Formula, Case, Theory, Remark, Result
amorphous InGaZnO4 with a low mass density of 5.24 g cm⁻³, "Zn atom (bonded to 4 O; 3.72 Å from the defect) at interstitial H (charge -1; as a hydroxyl; nearest metals Zn at 2.4 Å, Ga at 2.6 Å, In at 2.6 Å, In at 2.7 Å and Ga at 2.9 Å)", LAK on r2SCAN geometries, "such values missed their lab check; a learned potential made the glass; metals trap two of the electrons, and in HSE06 such forms are almost never as stable as charge +1", electric quadrupole interaction constant C_Q(⁶⁷Zn) 25.9 MHz
amorphous oxide with a metal composition of In:Ga:Zn = 5:1:3, "Zn atom (bonded to 6 O; 2.58 Å from the defect) at interstitial H (charge +1; as a hydroxyl; nearest metals In at 2.6 Å, Zn at 2.6 Å, In at 2.6 Å, In at 2.6 Å and In at 2.7 Å)", HSE06 on r2SCAN geometries, such values missed their lab check; a learned potential made the glass, electric quadrupole interaction constant C_Q(⁶⁷Zn) 10.2 MHz
amorphous oxide with a metal composition of In:Ga:Zn = 1:1:2, "Zn atom (bonded to 5 O; 2.60 Å from the defect) at interstitial H (charge +1; as a hydroxyl; nearest metals Zn at 2.5 Å, Zn at 2.6 Å, Zn at 2.6 Å, Zn at 2.9 Å and Zn at 3.0 Å)", r²SCAN, such values missed their lab check; a learned potential made the glass; includes a lasting rearrangement of the glass, electric quadrupole interaction constant C_Q(⁶⁷Zn) -27.1 MHz; EFG asymmetry parameter η 0.56
amorphous In-Ga-Zn oxide (In:Ga:Zn = 1:3:6), "Zn atom (bonded to 4 O; 2.59 Å from the defect) at interstitial H (charge -1; as a hydroxyl; nearest metals Ga at 2.4 Å, Zn at 2.5 Å, Zn at 2.6 Å, Zn at 2.7 Å and Ga at 2.9 Å)", LAK on r2SCAN geometries, "such values missed their lab check; a learned potential made the glass; metals trap two of the electrons, and in HSE06 such forms are almost never as stable as charge +1; includes a lasting rearrangement of the glass", electric quadrupole interaction constant C_Q(⁶⁷Zn) 17.9 MHz